Computed values

Ga2AlN3 (P3m1, No. 156), pressure: 16 GPa
functional: DFT (PBEsol)
volume strain εV: -6.878 %

γ-TiCu (P4/nmm, No. 129), pressure: 6 GPa
functional: DFT (PBE)
volume strain εV: -4.114 %

GaAlO3 (Cm), at 20 GPa
functional: DFT (PBE)
volume strain εV: -13.37 %

Ba2PbSn3O9 (P4/mmm, No. 123), pressure: 5 GPa
functional: DFT (r2SCAN)
volume strain εV: -2.830 %

Ca2N (R-3m, No. 166), pressure: 3 GPa
functional: DFT (PBE)
volume strain εV: -7.582 %

Mg2CdZnO4 (R3m, No. 160), pressure: 1.5 GPa
functional: DFT (PBE)
volume strain εV: -0.998 %

HfZr2SiO8 (I-4, No. 82), pressure: 5 GPa
functional: DFT (PBE)
volume strain εV: -2.249 %

rutile GeO2 (P42/mnm), at 9 GPa
functional: DFT (PBEsol)
volume strain εV: -3.560 %

ZrAgTeSe (R3m, No. 160), pressure: 4 GPa
functional: DFT (PBEsol)
volume strain εV: -4.803 %

B2NP (P-6m2, No. 187), pressure: 1.5 GPa
functional: PBE+D3(BJ)
volume strain εV: -4.413 %

HfMoCN (P-6, No. 174), pressure: 12 GPa
functional: DFT (r2SCAN)
volume strain εV: -4.080 %

BaZnSe2 (P3m1, No. 156), pressure: 0.5 GPa
functional: DFT (PBE)
volume strain εV: -1.857 %

NbW2CN2 (P3m1), at 4 GPa
functional: DFT (r2SCAN)
volume strain εV: -1.547 %

GeSi2N4 (R3m, No. 160), pressure: 10 GPa
functional: DFT (LDA)
volume strain εV: -3.132 %

Sr2PbZrO6 (P4/mmm, No. 123), pressure: 1.5 GPa
functional: DFT (PBEsol)
volume strain εV: -0.995 %

NbWMo2Se8 (P3m1, No. 156), pressure: 2 GPa
functional: PBE+D3(BJ)
volume strain εV: -3.456 %

Al2Ga2NP3 (R3m, No. 160), pressure: 6 GPa
functional: DFT (PBEsol)
volume strain εV: -5.532 %

WReS4 (P-6m2, No. 187), pressure: 4.5 GPa
functional: rev-vdW-DF2
volume strain εV: -7.436 %

Sn4ZnS5 (I4/mmm), at 3 GPa
functional: r2SCAN+rVV10
volume strain εV: -6.761 %

HfSnSe4 (P-4m2, No. 115), pressure: 1.5 GPa
functional: DFT (PBEsol)
volume strain εV: -2.168 %

AuGaTe2 (R-3m), at 2 GPa
functional: DFT (PBE)
volume strain εV: -2.999 %

RbNaLi2Cl6 (Pmm2, No. 25), pressure: 3 GPa
functional: DFT (PBEsol)
volume strain εV: -11.56 %

ZrTa4C5 (R-3m, No. 166), pressure: 5 GPa
functional: DFT (PBE)
volume strain εV: -1.587 %

MgZnSe2 (R3m, No. 160), pressure: 3 GPa
functional: DFT (PBEsol)
volume strain εV: -4.756 %

LaYIn2O6 (P3m1), at 3 GPa
functional: DFT (r2SCAN)
volume strain εV: -2.016 %

Pd2Si (P-62m), at 2.5 GPa
functional: DFT (PBEsol)
volume strain εV: -1.202 %

HfSi5C5Sn (P3m1, No. 156), pressure: 5 GPa
functional: DFT (PBEsol)
volume strain εV: -2.829 %

ScAlO3 (R-3c), at 20 GPa
functional: DFT (PBEsol)
volume strain εV: -8.024 %

Sn4ZnSe5 (I4/mmm, No. 139), pressure: 2 GPa
functional: DFT (r2SCAN)
volume strain εV: -5.464 %

KAg2PS4 (I-42m), at 4 GPa
functional: DFT (PBEsol)
volume strain εV: -8.277 %

β′-NbRu, pressure: 6 GPa
functional: DFT (PBEsol)
volume strain εV: -2.192 %

PbSiGe2 (P3m1), at 3 GPa
functional: DFT (PBE)
volume strain εV: -5.229 %